With r²SCAN, we obtain for Pt dissolved in tungsten carbide in P6̄m2, #187 (rich limits from the elemental reference phases or the onset of spontaneous vacancy formation, neglecting secondary compound phases) (remark: this method missed its lab check; this route is in doubt) an equilibrium activation energy Q for diffusion via C vacancies in the W-rich limit, measured from its lowest-energy site of 9.65 eV and a Q (V_C mechanism, equilibrium, C-rich, from the most stable site) of 11.03 eV.